Simulation summary

Within DFT (PBEsol), an interstitial B atom (Bᵢ) in cubic aluminum arsenide (in the q = +1 charge state) (remark: from a small supercell, whose images affect the defect strongly; rough, as a distortion around the defect is nearly unstable; rough, as it relaxed to another structure than r2SCAN's; that move may be an artifact of one k-point) is found to have a bond-stretching force constant k between B and its nearest As neighbor of 17.4 eV/Å², a bond-stretching force constant k between B and its nearest Al neighbor of 6.9 eV/Å² and a k_stretch(B–Al) for the 2nd–4th closest Al atoms to B of 0.4 eV/Å².